Q: What does r2SCAN+SOC give for InHg in #166 (-1.2% isotropic strain within the (0001) plane)?
A: The N(E) within ~0.2 eV of E<sub>F</sub> is 0.401 states/eV per atom, the average v<sub>F</sub> is 12.88 10⁵ m/s and the average in-plane normal stress (+ tensile, − compressive) is -0.566 GPa.

Q: What does PBEsol give for TiMnSrSe<sub>4</sub> in #74 (+3% isotropic strain within the (001) plane)?
A: The N(E) within ~0.4 eV of E<sub>F</sub> is 0.290 states/eV per atom, the spin polarization near E<sub>F</sub> is 56.09 %, the highest spin moment of any atom is 4.096 μB, the strain energy is 9.580 meV per atom and the average in-plane normal stress (+ tensile, − compressive) is 2.012 GPa.

Task: estimate the PBE result for VTiO<sub>4</sub> in #15.
Answer: formation energy from the elements -2.66 eV atom⁻¹

Q: What does PBEsol give for a two-dimensional structure of MoW<sub>2</sub>S<sub>4</sub>Se<sub>2</sub> (biaxial in-plane strain ε = +3%) (remark: doubtful)?
A: The electron affinity (EA) is 4.57 eV.